Calculated properties

formula  space group  system  functional  remark  result
B2 CdAu  -  -  DFT (r2SCAN)  -  D(E) averaged from about 0.2 eV below to about 0.2 eV above E$_F$ 0.235 states/eV per atom; Fermi velocity averaged over the Fermi surface 15.82 10⁵ m/s
MoNbZrN$_3$  P2$_1$/m, no. 11  +2% [001] uniaxial strain  DFT-PBEsol  -  computed band gap 0.0 eV
Al$_2$GaSc$_2$Sb$_5$  Cc, no. 9  -  PET-OMat-S+D3(BJ) (machine-learned potential)  -  volume 31 Å3/atom
NaH6SeO6F  R3  -  SevenNet-0 (machine-learned potential)  -  volume 9 Å3/atom
Ni$_3$Pd$_3$FeCo  P$\bar{4}$m2, no. 115  -  DFT-PBEsol  -  D(E) averaged from about 0.2 eV below to about 0.2 eV above E$_F$ 1.247 states/eV per atom; degree of spin polarisation around E$_F$ -74.37 %; maximum local spin moment 2.977 μ_B
Hf$_3$Sr$_4$O$_{10}$  I4/mmm, no. 139  -  DFT-PBE  -  m$_h$* (harmonic average over directions) 1.380 m0
Hf4WSi5  R-3m  at 6 GPa  DFT-PBEsol  -  volume 17 Å3/atom
aluminum niobate  P$\bar{4}$m2, no. 115  -  MACE-MPA-0 (machine-learned potential)  without LO-TO splitting  maximum zone-center phonon frequency (no LO-TO splitting) 690 cm-1
ZnCu$_7$  P2/m, no. 10  -  DFT-PBE  -  enthalpy of formation 0.0 eV per atom
tetragonal rutile vanadium dioxide  -  +2.4% biaxial strain in (001), no Poisson relaxation  rev-vdW-DF2  -  D(E) averaged from about 0.2 eV below to about 0.2 eV above E$_F$ 0.583 states/eV per atom; degree of spin polarisation around E$_F$ 92.73 %; maximum local spin moment 1.039 μ_B
SnGeSe4  P2/m  +3% biaxial strain in the (100) plane  vdW-DF-cx  -  D(E) averaged from about 0.2 eV below to about 0.2 eV above E$_F$ 0.253 states/eV per atom
Ru$_2$PbBaO$_6$  Imm2, no. 44  -  SevenNet-0 (machine-learned potential)  -  lowest optical-branch frequency at the BZ center (negative for an imaginary mode) 49.09 cm-1